| Formula | Space group | System | Theory | Remark | Result |
|---|---|---|---|---|---|
| K₂GeBr₃Cl₂I | Cm | - | r2SCAN | doubtful: it includes the strain energy of another functional's geometry | formation energy -1.36 eV per atom |
| BaMgPF | P4/nmm | - | r2SCAN+rVV10 | - | shear modulus (Hill average) 33.03 GPa; Young's modulus (Hill average) 82.41 GPa; elastic constant C11 116.5 GPa; elastic constant C12 19.28 GPa; elastic constant C13 37.75 GPa |
| PdSiTe | Pca2₁ | biaxially strained by +3% in the (100) plane | r2SCAN | - | volume 21.1 Å³ per atom |
| C₁₀H₁₀O₄S₂ | P-1 | at 8 GPa | r2SCAN+D3(BJ) | - | electron effective mass 1.20 electron masses |
| Sb₄TeSe₃Cl₄ | P3m1 | biaxially strained by -0.8% in the (0001) plane | LDA | - | volume 26.9 Å³ per atom |
| CoCu | R-3m | - | MEAM (force field) | - | shear modulus (Hill average) 67.06 GPa; Young's modulus (Hill average) 180.7 GPa; energy relative to the Amm2 structure 19.94 meV/atom; Poisson's ratio (Hill average) 0.347; longitudinal speed of sound in a polycrystal 5.720 km/s; transverse speed of sound in a polycrystal 2.767 km/s |
| TiCo₆Si₅ | Cmmm | at 1.5 GPa | PBEsol | - | magnetic moment 0.00 μB per atom |
| LiBrF₆ | R-3m | - | EV93 | - | calculated band gap 3.73 eV |
| Sn₇C₇Si₂ | P3m1 | - | r2SCAN | - | density of states within about 0.4 eV of the Fermi level 0.216 states/eV per atom |
| CB₄Cl₆O | R3m | at 4 GPa | HSE06+D3 | - | calculated smallest direct gap 5.237 eV |
| FePd₃B₄ | Pmm2 | ↑↑↓ spin order | PBEsol | - | largest spin moment on one atom 1.280 μB; density of states within about 0.4 eV of the Fermi level 0.390 states/eV per atom; spin polarisation near the Fermi level -7.79 % |
| WNb₂S₆ | P-6m2 | - | LDA | - | volume 18.0 Å³ per atom |